Simulation summary

Task: estimate the r2SCAN result for Na7Pd3As2 [P-3m1].
Answer: crystal density 3.32 g/cm^3, energy above the lowest-energy combination of other phases 61 meV atom⁻¹, cohesive energy 2.50 eV atom⁻¹ and DOS(E_F) 0.30 per eV per atom

Q: What does r2SCAN+rVV10 give for the potassium niobium chloride KNbCl₆ [F4̄3m, cubic]?
A: The crystal density is 2.46 g/cm^3 and the cohesive energy is 3.72 eV atom⁻¹.

Task: estimate the rev-vdW-DF2 result for SnCl₂F₂ [Cmce, orthorhombic].
Answer: crystal density 3.29 g/cm^3 and energy above the lowest-energy combination of other phases -35 meV atom⁻¹

Task: estimate the r2SCAN+rVV10 result for the rubidium gold niobium sulfide RbAu₂NbS₄ [I222, orthorhombic].
Answer: crystal density 5.53 g/cm^3, energy above the lowest-energy combination of other phases 62 meV atom⁻¹ and cohesive energy 4.22 eV atom⁻¹

Q: What does r2SCAN give for the Y-Mg-Pb compound YMgPb [I4/mmm, tetragonal]?
A: The crystal density is 6.71 g/cm^3, the energy above the lowest-energy combination of other phases is -82 meV atom⁻¹ and the DOS(E_F) is 0.31 per eV per atom.

Q: What does r2SCAN give for the barium ruthenium hydride Ba₂RuH₅ [I4mm, tetragonal]?
A: The crystal density is 4.90 g/cm^3, the cohesive energy is 3.31 eV atom⁻¹ and the DOS(E_F) is 0.111 per eV per atom.

Q: What does r2SCAN+rVV10 give for the strontium bismuth iodide SrBiI [P2₁/m, monoclinic]?
A: The crystal density is 6.65 g/cm^3, the cohesive energy is 3.35 eV atom⁻¹ and the DOS(E_F) is 0.063 per eV per atom.

Q: What does r2SCAN give for o-CsCu₅S₃?
A: The crystal density is 5.39 g/cm^3, the energy above the lowest-energy combination of other phases is 11 meV atom⁻¹ and the cohesive energy is 3.70 eV atom⁻¹.

Q: What does r2SCAN give for CsCl-type MgRh?
A: The crystal density is 7.16 g/cm^3, the energy above the lowest-energy combination of other phases is -60 meV atom⁻¹, the cohesive energy is 4.04 eV atom⁻¹ and the DOS(E_F) is 0.45 per eV per atom.

Q: What does optB86b-vdW give for SrY₂S₂F₄ [I4mm, tetragonal]?
A: The crystal density is 4.50 g/cm^3.

Q: What does r2SCAN+rVV10 give for the Th-Au-Bi compound ThAuBi [P6̄m2, hexagonal]?
A: The crystal density is 13.35 g/cm^3, the energy above the lowest-energy combination of other phases is 266 meV atom⁻¹, the cohesive energy is 4.70 eV atom⁻¹ and the DOS(E_F) is 0.23 per eV per atom.

Q: What does r2SCAN+D4 give for ZnWO2Cl4 [I-4m2]?
A: The crystal density is 3.97 g/cm^3 and the energy above the lowest-energy combination of other phases is 15 meV atom⁻¹.

Task: estimate the r2SCAN result for the Mg-Rh compound MgRh₃ [Imm2, orthorhombic].
Answer: crystal density 9.79 g/cm^3, cohesive energy 4.77 eV atom⁻¹ and DOS(E_F) 0.60 per eV per atom

Q: What does r2SCAN give for Hg₃Ge₃Si₅O₁₇ [P1, triclinic]?
A: The crystal density is 4.33 g/cm^3 and the cohesive energy is 5.21 eV atom⁻¹.

Q: What does r2SCAN give for the rubidium dysprosium oxide RbDyO₂ [R3̄m, rhombohedral]?
A: The crystal density is 6.81 g/cm^3 and the energy above the lowest-energy combination of other phases is -110 meV atom⁻¹.

Q: What does vdW-DF-cx give for LiAuS [Cmcm]?
A: The crystal density is 6.82 g/cm^3 and the energy above the lowest-energy combination of other phases is 70 meV atom⁻¹.